formula; method; stretched C-N bond length in the TS geometry (bond breaking) [angstrom]; absolute value of the transition-state imaginary frequency, frozen slab [1/cm]; q_Bader(ads) at the TS [e]; zero-point energy correction to the forward activation energy [eV]
breakdown of CHNH2 already adsorbed on Al/Ru-terminated RuAl(110) into NH2* and CH*; rev-vdW-DF2; 2.04; 372; -0.92; -0.09